| Formula | Symmetry | Method | Remark | Bulk modulus K [GPa] |
|---|---|---|---|---|
| LiIn5S4Se4 | P-42m, no. 111 | GGA-PBEsol | - | 29 |
| TaIr2Al3 | P4/mmm, no. 123 | PET-OMat-S (machine-learned potential) | - | 196 |
| YAlCO | R-3m, no. 166 | GGA-PBEsol | - | 163 |
| ScNiCuAl | P-3m1, no. 164 | GGA-PBEsol | - | 123 |
| B20 PdAl | - | PET-OMAD-S (machine-learned potential) | - | 151 |
| Pb3CdS2Se2 | R-3m, no. 166 | MACE-MPA-0 (machine-learned potential) | - | 51 |
| Cr3NiN | P-4m2, no. 115 | GGA-PBEsol | - | 284 |
| Ti2Co3Cu | R-3m | PET-OMat-S (machine-learned potential) | - | 172 |
| Ba2WGaO6 | Fm-3m, no. 225 | r²SCAN | - | 177 |
| Sc2SSe2 | R3m, no. 160 | rev-vdW-DF2 | - | 37 |
| Sr3NiO4 | Pm-3m, no. 221 | GGA-PBEsol | not the ground state | 102 |
| Hf3Zn5 | Pmmm, no. 47 | SevenNet-l3i5 (machine-learned potential) | - | 103 |